First-principles data

monoclinic Sr₃Ag₉In₂ (C2/m), substitutional barium on the strontium site (18-fold site), 1 in every 6 substituted; r²SCAN; density of electronic states g(E) within roughly 0.4 eV on either side of the Fermi level 0.412 states/eV per atom
tetragonal Sr₂ScIr₄Ge₃ (P-4m2), neutral iridium interstitial, 30 atoms/cell; PBEsol; density of electronic states g(E) within roughly 0.4 eV on either side of the Fermi level 0.437 states/eV per atom
monoclinic In₂Al₂N₃P (Pm), substitutional arsenic on the nitrogen site (site 1 of 3), 1 in every 12 substituted; HISS; density of electronic states g(E) within roughly 0.4 eV on either side of the Fermi level 0.005 states/eV per atom
tetragonal Sr₂Pt₃Al₄Ge (P-4m2), substitutional lead on the germanium site, 1 in every 4 substituted; rev-vdW-DF2; density of electronic states g(E) within roughly 0.4 eV on either side of the Fermi level 0.488 states/eV per atom